ScTa₂Al₄ [I4/mmm] was studied in vdW-DF, where its density of states N(E) averaged over approximately EF ± 0.4 eV equals 0.484 states/eV per atom.
Within HISS, Ba₃CaMg [Cmcm] is found to have a theoretical electronic band gap of 0.0 eV.